Calculated properties

MgTiRhAl (space group No. 216) was studied in PET-OMat-S+D3(BJ) (machine-learned potential), where its lowest zone-centre optic mode frequency (negative when imaginary) equals 191.7 1/cm, its orientation-averaged phonon thermal conductivity at 300 K equals 13.64 W/mK and its mean phonon thermal conductivity κ<sub>ph</sub> at 300 K, excluding phonon-isotope scattering equals 13.87 W/mK.

Within hybrid DFT (HSE06), Ga<sub>2</sub>MoWO<sub>8</sub>F<sub>2</sub> (space group No. 115) (ε = +1.6% along [100], all other strain components zero) is found to have a lowest zone-centre optic mode frequency (negative when imaginary) of 42.79 1/cm.

Within DFT (PBEsol), AgSnGaF6 (space group P3) is found to have a lowest zone-centre optic mode frequency (negative when imaginary) of 70.67 1/cm, an average high-frequency dielectric constant of 3.216, an isotropically averaged refractive index n(λ → ∞) of 1.793 and a double refraction (n<sub>e</sub> − n<sub>o</sub>) of -0.100.

Within MACE-MPA-0 (machine-learned potential), KCd<sub>2</sub>InSe<sub>4</sub> (space group No. 121) is found to have a lowest zone-centre optic mode frequency (negative when imaginary) of 35.80 1/cm.

Zr3TiN (space group Pm-3m) was studied in DFT (PBEsol), where its lowest zone-centre optic mode frequency (negative when imaginary) equals 165.2 1/cm.

Within DFT (r2SCAN), GaAl<sub>5</sub>PAs<sub>5</sub> (space group No. 156) is found to have a lowest zone-centre optic mode frequency (negative when imaginary) of 45.02 1/cm, an average high-frequency dielectric constant of 8.490 and an isotropically averaged refractive index n(λ → ∞) of 2.914.

Within DFT (PBEsol), InGaAlN<sub>3</sub> (space group No. 156) is found to have a lowest zone-centre optic mode frequency (negative when imaginary) of 91.98 1/cm.

Within PET-OMat-S (machine-learned potential), PdPt<sub>2</sub>Sb<sub>2</sub> (space group No. 166) (under uniaxial strain of -2% in the [1-100] direction) is found to have a lowest zone-centre optic mode frequency (negative when imaginary) of 60.21 1/cm.

CsRbKSb (space group No. 216) was studied in PET-MAD-S 1.6+D3(BJ) (machine-learned potential), where its lowest zone-centre optic mode frequency (negative when imaginary) equals 55.90 1/cm.

Within SOGGA, magnesium germanium nitride (space group No. 166) is found to have a lowest zone-centre optic mode frequency (negative when imaginary) of 119.0 1/cm.

Within DFT (r2SCAN), Mg6SSe2Te3 (space group Pm) is found to have a lowest zone-centre optic mode frequency (negative when imaginary) of 41.34 1/cm, an average high-frequency dielectric constant of 4.627 and an isotropically averaged refractive index n(λ → ∞) of 2.151.

Li<sub>2</sub>SiSSe<sub>2</sub> (space group No. 36) was studied in DFT (PBEsol), where its lowest zone-centre optic mode frequency (negative when imaginary) equals 56.38 1/cm, its average high-frequency dielectric constant equals 5.117 and its isotropically averaged refractive index n(λ → ∞) equals 2.262.

Within hybrid DFT (HSE06), CdNbCu<sub>4</sub> (space group No. 216) is found to have a lowest zone-centre optic mode frequency (negative when imaginary) of 89.31 1/cm.

LuCuSe2 (space group R-3m) was studied in DFT (r2SCAN), where its lowest zone-centre optic mode frequency (negative when imaginary) equals 59.61 1/cm.

As measured, unstrained PbTiO3 (P4mm) has an electronic permittivity of 7 (300 K). As measured, unstrained PbTiO3 (tetragonal, P4mm) has a refractive index of 2.75 (at 589 nm). Within DFT (r2SCAN), tetragonal lead(II) titanate (+2.25% [001]/[100] shear strain) is found to have a lowest zone-centre optic mode frequency (negative when imaginary) of 99.42 1/cm, an average high-frequency dielectric constant of 5.934 and an isotropically averaged refractive index n(λ → ∞) of 2.436.

SrZn<sub>5</sub> (space group No. 191) was studied in DFT (LDA), where its lowest zone-centre optic mode frequency (negative when imaginary) equals 101.8 1/cm.

Within DFT (r2SCAN), VRuCoSi<sub>3</sub> (space group No. 160) (at 6 GPa) is found to have a lowest zone-centre optic mode frequency (negative when imaginary) of 163.2 1/cm.

BaMgCO3F2 (space group P63/m) was studied in DFT (PBEsol), where its lowest zone-centre optic mode frequency (negative when imaginary) equals 68.97 1/cm, its average high-frequency dielectric constant equals 2.780, its isotropically averaged refractive index n(λ → ∞) equals 1.667 and its double refraction (n<sub>e</sub> − n<sub>o</sub>) equals -0.104.

B<sub>2</sub>PSb (space group No. 160) was studied in DFT (PBEsol), where its lowest zone-centre optic mode frequency (negative when imaginary) equals 145.7 1/cm, its orientation-averaged phonon thermal conductivity at 300 K equals 153.9 W/mK, its c-axis component of the lattice thermal conductivity tensor at 300 K equals 124.7 W/mK and its mean phonon thermal conductivity κ<sub>ph</sub> at 300 K, excluding phonon-isotope scattering equals 190.6 W/mK.

Au<sub>2</sub>HPS<sub>4</sub> (space group No. 1) ((001) biaxial strain, ε = +1%) was studied in DFT (PBEsol), where its lowest zone-centre optic mode frequency (negative when imaginary) equals 47.29 1/cm, its average high-frequency dielectric constant equals 6.207 and its isotropically averaged refractive index n(λ → ∞) equals 2.491.

CdPb<sub>2</sub>S<sub>3</sub> (space group No. 71) ((001) biaxial strain, ε = -1.6%) was studied in DFT (PBEsol), where its lowest zone-centre optic mode frequency (negative when imaginary) equals 35.31 1/cm.

Within DFT (r2SCAN), La<sub>2</sub>TaNb<sub>3</sub>Co<sub>4</sub> (space group No. 21) is found to have a lowest zone-centre optic mode frequency (negative when imaginary) of 74.01 1/cm.

Within hybrid DFT (HSE06), Pt7Ni (space group Fm-3m) (+2% biaxial strain in the (001) plane) is found to have a lowest zone-centre optic mode frequency (negative when imaginary) of 68.86 1/cm.

CdHg<sub>2</sub>Zn<sub>2</sub>Se<sub>5</sub> (space group No. 160) ((0001) biaxial strain, ε = +2.4%) was studied in DFT (r2SCAN), where its lowest zone-centre optic mode frequency (negative when imaginary) equals 18.31 1/cm.